Simulation summary

## CdF₂ (111) surface, reaction Cd* + 2 F* + H2(g) → Cd vacancy + CdHF(g) + HF(g) at a top Cd atom (originally bonded to 7 F), in-plane supercell area: 1.50 nm2
rev-vdW-DF2//r²SCAN+rVV10 results
remark: r2SCAN+rVV10 missed its lab check on which materials etch
overall reaction energy, normalized per atom removed: 3.72 eV

## MnCl2(10-14), reaction Mn* + 2 Cl* + HBr(g) → Mn vacancy + MnClBr(g) + HCl(g) at a top Mn atom (originally bonded to 5 Cl), 1.58 nm² cell
RPBE//r²SCAN+rVV10 results
remark: r2SCAN+rVV10 missed its lab check on which materials etch
overall reaction energy, normalized per atom removed: 0.96 eV

## SnF₄ (001) surface, reaction Sn* + 4 F* + 2 Htfac(g) → Sn vacancy + SnF2(tfac)2(g) + 2 HF(g) (tfac = trifluoroacetylacetonate) at a top Sn atom (originally bonded to 6 F), in-plane supercell area: 1.65 nm2
HSE06-D3(BJ)//r²SCAN+rVV10 results
remark: r2SCAN+rVV10 missed its lab check on which materials etch
overall reaction energy, normalized per atom removed: 3.25 eV

## α-AlF₃(01-12) at its sixfold-coordinated site, reaction Al* + 3 F* + 2 THF(g) → Al vacancy + AlF3(THF)2(g) at a top Al atom (originally bonded to 6 F), in-plane supercell area: 1.92 nm2
rev-vdW-DF2//r²SCAN+rVV10 results
remark: not checked against measurements
overall reaction energy, normalized per atom removed: 2.55 eV

## MgCl₂ bulk phase (R-3m), etch reaction MgCl2(s) + 2 H2O(g) → Mg(OH)2(g) + 2 HCl(g)
r²SCAN+rVV10 results
overall reaction energy, normalized per atom removed: 4.48 eV

## fluorinated m-HfO₂(-111), F areal density 18.3 × 10¹⁴ cm⁻², reaction Hf* + 4 F* + 2 Sn(acac)2(g) → Hf vacancy + HfF2(acac)2(g) + 2 SnF(acac)(g) at a top Hf atom (originally bonded to 6 F; already out on the surface, 6.3 Å from its lattice site), reconstructed surface, 1.31 nm² cell
ωB97M-V//r²SCAN+rVV10 results
remark: r2SCAN+rVV10 missed its lab check on which materials etch; the surface has many rebuilt forms, and lower ones may exist; the surface is metastable, as it has a lower form
overall reaction energy, normalized per atom removed: 1.54 eV

## HfF₄ (100) surface, reaction Hf* + 4 F* + 3 Hacnac(g) → Hf vacancy + HfF(acnac)3(g) + 3 HF(g) (acnac = 4-iminopent-2-en-2-olate) at a top Hf atom (originally bonded to 6 F), in-plane supercell area: 1.52 nm2
rev-vdW-DF2//r²SCAN+rVV10 results
remark: r2SCAN+rVV10 missed its lab check on which materials etch
overall reaction energy, normalized per atom removed: 3.21 eV

## FeF₃ bulk phase (R-3c), etch reaction FeF3(s) + CH4(g) → FeF2(CH3)(g) + HF(g)
r²SCAN+rVV10 results
overall reaction energy, normalized per atom removed: 4.07 eV